First-principles data

tetragonal Ti₂CN in I4₁/amd, fluorine interstitial (Fᵢ), F on the N site with the host atom pushed off it, p(F₂) = 1 bar, assuming no compound formation
functional: PBEsol on rescaled r2SCAN geometries
remark: not checked against measurements; the lowest interstitial has a host atom off its site, which may take a high barrier to reach; in the undisturbed crystal it would dissolve less, bind to vacancies much more strongly and perhaps move faster
log10 of the solubility in F atoms per host atom (100 °C): -16.1
log10 of the solubility in F atoms per host atom (400 °C): -10.7
log10 of the solubility in F atoms per host atom (800 °C): -8.1